Calculated properties

DFT-PBE run on rhombohedral InGaTe2 (11-20) surface (R-3m), 8.6 Å slab finished: calculated VBM–CBM gap = 0.2 eV
PBE+D3 run on monoclinic MgCd2Zn3O6 (Cm), neutral Cd vacancy (site 2 of 2), 36 atoms per supercell finished: total magnetization of the cell = 1.98 μB, largest on-site spin moment = 0.322 μB
DFT (LDA) run on Ag6InSn (P4/mmm) finished: volume = 17 Å3/atom
DFT-PBE run on tetragonal NiGa2Se4 (101) surface (I-42m), 14.8 Å slab finished: net spin moment = 0.3 μ_B/atom
PBE+D3(BJ) run on Al5P4As (I-4), (100) surface, 8.7 Å film finished: VBM depth below vacuum = 5.2 eV
DFT-PBEsol run on monoclinic InGaAlN3 (Cm) finished: average distance from In to its 4 nearest neighbors = 2.103 Å
DFT-PBE run on tetragonal TaNbRu2 (110) surface (P4/mmm), 4.3 Å slab finished: DOS near EF (about ±0.2 eV) = 0.971 states/eV per atom
HSE06@PBE run on cerussite (PbCO3) (Pnma), (010) face, 7.7 Å slab finished: VBM depth below vacuum = 7.9 eV
SCAN run on Pb2SO, freestanding sheet finished: E_vac − E_CBM = 2.9 eV
DFT-PBEsol run on ZrC, (001) film, about 9 Å thick, with Ta for the outermost Zr (remark: doubtful) finished: work function φ = 4.1 eV
PBE+D3(BJ) run on Hf4Se7Te (Pm), P substituting for Se (site 4 of 7), 1 in 14 finished: cell length a = 6.447 Å, unit-cell edge length b = 3.715 Å, c lattice constant = 12.24 Å, ⟨d⟩ from the doped site to its 3 NNs = 2.541 Å, relative change in mean atomic volume = -1.738 %
GFN1-xTB (tight binding) run on monoclinic Ge3C (P2/m), neutral native C interstitial, 32 atoms per supercell finished: DOS near EF (about ±0.4 eV) = 0.270 states/eV per atom